When As1 Mn1 Pd5 (P4/mmm) (parallel (FM) spin order) is calculated with rev-vdW-DF2, the magnetization M is 0.63 Bohr magnetons per atom. We ran vdW-DF-cx on As3 Cd2 K1 Zn2 (R3̄m) and found that its cell volume per atom is 23.6 Å³ per atom. When Sr4In3AuN4 (I4mm) (-0.75% biaxial strain in the (001) plane) is calculated with MACE-MPA-0 (machine-learned potential), the cell volume per atom is 20.4 Å³ per atom. We ran PET-MAD-S 1.6 (machine-learned potential) on Al6 Hf1 Sn4 Ti1 (I4̄2m) and found that its elastic stiffness constant C44 is 50.39 GPa, its ν (Hill average) is 0.243, its speed of sound (longitudinal, polycrystalline) is 4.958 km/s, its aggregate shear-wave velocity V_S is 2.889 km/s and its Debye temperature Θ_D from the average sound velocity is 352.6 K.